Computed values

fluorite titanium dioxide by Buckingham (force field) → E − E(Pnma) -150.3 meV per atom